DFT results

Crystal	System	Theory	Remark	Initial-state Ga 1s core-level binding energy shift relative to the Ga average in the defect-free film [eV]	Change in the atom's initial-state Ga 1s binding energy on introducing the defect [eV]
melt-quenched amorphous InGaZnO₄ (quench rate 3 K/ps)	Ga atom (bonded to 4 O; 3.47 Å from the defect) at an O vacancy holding one H (charge -1; as H on metal; the missing O was bonded to 2 In and 1 Ga; nearest metals Ga at 1.5 Å, In at 1.8 Å, In at 2.3 Å, Zn at 3.1 Å and Zn at 3.2 Å)	r²SCAN	not checked against measurements; a learned potential made the glass; it may ionize in a larger cell; metals trap two of the electrons, and in HSE06 such forms are almost never as stable as charge +1; without the cell's charged background, about 0.2 eV higher per unit of positive charge; with the core hole its sign may differ	-0.52	-0.01